Calculated properties

SrMgGe in Pnma, no. 62, Bi_Ge defect, 1-in-8 replacement
functional: LAK
remark: doubtful: it includes the strain energy of another functional's geometry
substitution energy E_sub: 0.2 eV